| compound | case | method | remark | nuclear quadrupole coupling constant C_Q of ⁶⁷Zn [MHz] |
|---|---|---|---|---|
| a-InGaZnO₄ (cooling rate 3 K/ps) | Zn atom (bonded to 5 O at 1.95 to 2.18 Å), quenched structure 8, no defects | LAK on r²SCAN geometries | such values missed their lab check; a learned potential made the glass | 19.6 |